We ran PET-OMat-S (machine-learned potential) on a neutral Si-on-C antisite (4-fold site) in WSiC2 [P63mc] (32-atom cell, from the pure elements) and found that its formation energy E_f is 1.14 eV.

We ran LDA on B substituting for C in ZrC [P63/mmc] (1 in 16) (remark: doubtful: it includes the strain energy of another functional's geometry) and found that its substitutional energy is 1.65 eV.

We ran PBE0 on neutral V_Al in ordered In₀.₅Ga₀.₂₅Al₀.₂₅N [P3m1, trigonal] (32-atom simulation cell) (remark: doubtful) and found that its calculated largest gap near E_F is 1.839 eV.

We ran LDA on In substituting for Sn in SnSi2Ge3 [I-4m2] (1 in 5) and found that its substitutional energy is 0.54 eV.